Calculated properties

Task: estimate the r2SCAN-D4/SMD//B3LYP-D4 result for cleavage of Hf–O in Hf(OH)₃–OY(OH)₂(H₂O) by HF and H₃O⁺ (aq.), doped or mixed HfO₂ cluster model (3 further explicit waters, etchant at 1 mol/L, its parts already together, a path on which the metal first binds the new group) (remark: this method missed its lab check; the change with temperature is unreliable; the metal has fewer neighbors than in many solids, so may react far more easily than its film; the metal may hold too few waters; ωB97M-V's barriers on metals are below measured ones; forms with a further bridge, which can be much lower, were left out).
Answer: log10 of the Eyring rate per bond in s⁻¹ (80 °C, 1 mol/L of preassociated etchant) 6.3

Q: What does PBEsol on r2SCAN geometries give for W interstitial in carbon-doped oxide (SiCOH) with CH3:Si = 2:3 (charge +2, Fermi level at mid-gap, mean over cells' lowest sites) (remark: not checked against measurements; the glass is a bond-switching model)?
A: The solution energy (against bulk W) is 7.60 eV and the solution energy (against a free W atom) is -1.54 eV.

Q: What does r2SCAN+rVV10 give for the band of the antisymmetric C-H stretch of CH2 bonded to C and Zn (mixed with the antisymmetric C-H stretch of CH3 bonded to C; one mode per cell) at the reacting site after the step O-SiMe3* + ZnEt2 → O-ZnEt* + SiMe3Et (earlier: SiMe3(NMe2) binds at O-H and loses NMe2 as HNMe2) on hydroxyl-covered (0001) face of alpha-Al₂O₃ with 15.3 bridged OH groups/nm² (1.4 nm² cell) (remark: the product may have lower forms)?
A: The mean length of the stretching bonds is 1.096 Å, the Cartesian force constant between the bond's two atoms (along the bond) is 29.2 eV/Å² and the share of the named motion in the band is 63 %.

Q: What does ωB97M-V//ωB97X-D3(BJ) give for the gas-phase dissociative electron attachment e⁻ + Y(NH2)(NMe2)2 → Y(NH2)(NMe2) + NMe2⁻ (remark: not checked against measurements)?
A: The thermochemical threshold energy at 0 K is 3.15 eV.

Q: What does PBEsol on HSE06 geometries give for a Ge dangling bond (backed by two Ge and one O) with added F (charge 0; 0.1 Å into the Ge from the interface; nearest its centre are F at 0.9 Å, Ge at 0.9 Å and O at 2.1 Å) in a stack of GeO2 on Ge(001) (remark: atoms' shifts narrowly missed their lab check; one small model of the interface)?
A: The initial-state Ge 2p binding-energy shift caused by the defect (one atom 0.9 Å from the defect's centre) is 0.30 eV, the initial-state O 1s binding-energy shift caused by the defect (one atom 2.1 Å from the defect's centre) is 0.06 eV, the initial-state Ge 2p binding-energy shift caused by the defect (one atom 2.8 Å from the defect's centre) is 0.09 eV, the initial-state O 1s binding-energy shift caused by the defect (one atom 2.9 Å from the defect's centre) is -0.10 eV, the initial-state O 1s binding-energy shift caused by the defect (one atom 3.0 Å from the defect's centre) is -0.18 eV and the initial-state Ge 2p binding-energy shift caused by the defect (one atom 3.1 Å from the defect's centre) is 0.09 eV.

Task: estimate the r2SCAN+rVV10 on r2SCAN geometries result for the recoil ejection of N from the surface of bare β-Si3N4(10-10) (kick along the outward normal to the N atom, which has 3 N-Si bonds to the surface and lies 0.02 Å below the highest atom, 1.32 nm² cell at 0 K) (remark: not checked against measurements).
Answer: frozen-atom removal energy (to take neutral N far away with every atom frozen) 9.92 eV

Q: What does r2SCAN+rVV10//rev-vdW-DF2 give for the reaction SiH₂I₂* → SiHI₂* + H* on Si-terminated TaSi₂(10-12) precovered with 7.9 CH₃O per nm² (1.53 nm² cell) (remark: the same calculation in rev-vdW-DF2 missed its lab check on clean surfaces' barriers; the layer has a lower arrangement that the search missed; the surface itself rearranges; counts from the reactant's rearranged layer; the top may be too high, as its layer is in a higher form than the reactant's; the search may have missed a lower arrangement of the layer; may include a further rebuilding of the surface; it binds differently on the clean surface; the clean surface's value is doubtful)?
A: The energy of the transition state less that on the clean surface, both relative to the gas is 2.30 eV.

Task: estimate the HSE06 result for Li on Mg's site next to N on O's site in MgO (Fm-3m) (charge -1, spin 1/2, about C4v symmetry, nucleus: Mg with 5 O at 2.06 to 2.11 Å and 1 N at 2.14 Å, 2.14 Å from the atom with the most spin) (remark: the isotropic part lacks core polarization).
Answer: isotropic ²⁵Mg hyperfine coupling a -11.3 MHz and axial ²⁵Mg hyperfine coupling b (A∥ = a + 2b) -2.41 MHz

Task: estimate the r2SCAN on HSE06 geometries result for Cd_Hf in monoclinic HfO₂ (P2₁/c, no. 14) (charge -1, spin 1/2, about C1 symmetry, nucleus: Hf with 7 O at 2.04 to 2.25 Å, 2.13 Å from the atom with the most spin) (remark: this charge is never the stable one).
Answer: net spin on the atom (in its Voronoi cell) -0.009 electrons

Task: estimate the RPA@PBEsol//r2SCAN+rVV10 result for the reaction HF(g) → HF(surface, split or whole) on (0001)-oriented GaN with NH₂ (θ = 0.75) and NH₃ (θ = 0.25) preadsorbed on separate top Ga atoms, plus HF adsorbed at an areal density of 1.0 × 10¹⁴ cm⁻² (1.05 nm² cell) (remark: not checked against measurements; the polar slab has an unscreened field).
Answer: mean reaction energy (from zero up to this coverage) -1.52 eV

Q: What does r2SCAN+rVV10 give for the band of the bend of OH bonded to Si (mixed with the Si-O stretch of OH bonded to Si; the highest in wavenumber of 3 such; one mode per cell) at the reacting site after the step O-H* + O-MoCl4* → (O)2MoCl3* + HCl (earlier: MoCl5 binds at O-H and loses Cl as HCl) on amorphous SiO₂ surface with 4.1 OH groups per nm² (1.5 nm² cell) (remark: one small patch, and a learned potential made the glass; the product may have lower forms)?
A: The share of the named motion in the band is 50 %.

Q: What does r2SCAN give for an In atom (neighbours O at 2.03, 2.11, 2.14, 2.20 and 2.22 Å; nearest metal In at 3.19 Å; 4.32 Å from the defect) at an O vacancy with one H 3.0 Å away (charge 0; as H on metal; the missing O was bonded to 1 In, 1 Ga and 1 Zn; the metals nearest to the vacant site are Zn at 1.7 Å, In at 2.1 Å, Ga at 2.5 Å, Zn at 3.2 Å and Zn at 3.5 Å) in a-InGaZnO₄ cooled at a rate of 270 × 10¹² K/s (remark: not checked against measurements; a learned potential made the glass; this method's Ga and In couplings were 30 to 70% too small in two measured radicals; the isotropic part lacks core polarization; this form is never the stable one in HSE06)?
A: The isotropic ¹¹⁵In hyperfine coupling is 65.2 MHz, the principal ¹¹⁵In hyperfine value (smallest in size) is 63.5 MHz, the principal ¹¹⁵In hyperfine value (middle in size) is 63.8 MHz and the principal ¹¹⁵In hyperfine value (largest in size) is 68.4 MHz.